Computed values

Crystal & Symmetry & System & Functional & Atomic volume [Å³/atom] \\
\hline
orthorhombic Zr$_{2}$NiAl & Pmm2, no. 25 & - & HISS & 18.0 \\
orthorhombic CdPtSn$_{2}$O$_{6}$ & Cmmm, no. 65 & -1.5% uniaxial strain along [001] & TM & 12.7 \\